First-principles data

r2SCAN+rVV10 run on In₄Sb₃P (Pmm2) finished: elongation ratio of the Wulff shape = 1.03, equilibrium crystal shape (ECS) flatness = 1.01, area fraction of the dominant facet family in the Wulff shape = 62 %, Wulff-averaged surface energy = 0.59 J m-2, 5 nm particle formation energy = -0.060 eV atom⁻¹, particle sphericity from the Wulff construction = 0.92
r²SCAN run on MgTi₃N₄ (Cmmm) finished: elongation ratio of the Wulff shape = 1, equilibrium crystal shape (ECS) flatness = 1.02, Wulff-averaged surface energy = 1.39 J m-2, 5 nm particle formation energy = -1.646 eV atom⁻¹, particle sphericity from the Wulff construction = 0.81